formula & space group & case & theory & remark & result \\
\hline
ZnS (zinc(II) sulfide) & F$\bar{4}$3m & (110) antiphase boundary, laterally shifted from the ideal geometry, under 2% biaxial tension in the fault plane, 30 Å between periodic faults & HSE06 on r2SCAN geometries & not checked against measurements & theoretical band gap narrowing 1.590 eV; valence band edge relative to the perfect crystal's 1.366 eV; conduction band edge relative to the perfect crystal's -0.224 eV; theoretical band gap without the fault 3.118 eV \\
solid Cu(C9H15N2)2 (C9H15N2 has SMILES CCN=C(C)C=C1CCC[N-]1) & - & crystal of discrete molecules packed in C2/c, 2 f.u. in the primitive cell & PBE0-D4//rev-vdW-DF2 & the same calculation in rev-vdW-DF2 missed its lab check on differences between like compounds & static sublimation energy (no vibrations) 121.9 kJ/mol; sublimation enthalpy at 298 K 118.2 kJ/mol; D4 dispersion part of the static sublimation energy 135.1 kJ/mol \\
the reaction Ta(C2H5)(CH3)3Cl* + H* → Ta(CH3)3Cl* + C2H6* on Al-terminated Al3Ta(110) & - & - & harmonic transition-state theory on optB88-vdW//rev-vdW-DF2 & the same calculation in rev-vdW-DF2 missed its lab check on barriers; a lower minimum lies just before the saddle; only an estimate, as no saddle converged & log10 of the forward rate constant in s⁻¹ (200 °C, per site at unit coverages) 7.4; log10 of the forward rate constant in s⁻¹ (300 °C, per site at unit coverages) 8.5; log10 of the forward rate constant in s⁻¹ (400 °C, per site at unit coverages) 9.3 \\
ClF$_{3}$ over fluorinated β-Ga$_{2}$O$_{3}$(010) bearing F at 2.9 nm⁻² in terminal and 8.7 nm⁻² in bridging sites & - & undissociated, 0.73 molecules/nm² & HSE06-D3//r2SCAN+rVV10 & not checked against measurements; the surface is metastable, as it has a lower form & adsorption energy (negative if bound) -1.18 eV \\